First-principles data

| formula | symmetry | theory | result |
|---|---|---|---|
| NiBeP | F-43m | r2SCAN meta-GGA | crystallographic density Dx 4.87 g/cm3; atomization energy per atom 4.39 eV per atom; N(EF) 0.323 per eV per atom |
| Ti2TaB4 | Imm2 | r2SCAN meta-GGA | bulk modulus B 261 GPa |